Computed values

formula & space group & theory & remark & electron effective mass m* [mₑ] \\
\hline
Zr₃PtS₄Se₂Te₂ & P1, No. 1 & r2SCAN+D3(BJ) & - & 0.53 \\
C₂BiO₃ & C2/m, No. 12 & LDA & - & 1.43 \\
CsMg4P3 & P4/mmm & rSCAN & - & 0.36 \\
Rb₄Au₂HCl & P2/m, No. 10 & HISS & - & 0.49 \\
In2SiGeS6 & Cm & r2SCAN+D3(BJ) & - & 0.40 \\
SrPtH4 & Immm & MS2 & - & 0.29 \\
BaScAgTe₂Se & Cmcm, No. 63 & GGA-PBEsol & - & 0.55 \\
CsMg₄Sb₃ & P4/mmm, No. 123 & LDA & doubtful & 0.31 \\
BaVF6 & R-3m & r²SCAN & doubtful & 7.85 \\
AgCdPO₄ & I4̄, No. 82 & TASK & - & 0.46 \\
YBO2Se & Cmc21 & LDA & - & 1.76 \\
Ca₄AsSe₂Cl & I4/mmm, No. 139 & r2SCAN+rVV10 & doubtful & 0.41 \\
Na₄Ta₃NbO₁₂ & Im3̄m, No. 229 & r²SCAN & doubtful & 0.43 \\
Bi₃O₄Br & P4/mmm, No. 123 & r2SCAN+D4 & - & 0.28 \\
Ga₃Al₂P₄Sb & R3m, No. 160 & r²SCAN & doubtful & 0.21 \\
KLiTl₂O₂ & Cm, No. 8 & r2SCAN+D3(BJ)-ATM & - & 0.47 \\